Simulation summary

clean α-Al₂O₃(0001) surface, ordered monolayer of the thiol C11H25NS (R-SH → RS* + H*, R = 11-aminoundecyl, H* on a surface anion), molecular coverage 5.11 nm⁻², 1 per periodic cell | rev-vdW-DF2 (remark: this kind of calculation missed its lab check; such changes were mostly too negative) | change in work function on coating (the step in the vacuum level, with no band bending): 0.14 eV
bare Cu(111), ordered monolayer of the sulfonic acid C18H38O3S (R-SO3H → RSO3* + ½ H2, R = octadecyl), 3.64 molecules per nm², 1 per cell | BEEF-vdW on rev-vdW-DF2 geometries (remark: this kind of calculation missed its lab check; such changes were mostly too negative) | change in work function on coating: 0.18 eV